Calculated properties

Q: What does r2SCAN shifted to the HSE06 gap give for NaNbS6 (space group Cc)?
A: The refractive index at 589 nm (at 7° from a) is 2.74, the refractive index at 589 nm (along b) is 2.78 and the refractive index at 589 nm (nearly perpendicular to the ab plane) is 2.92.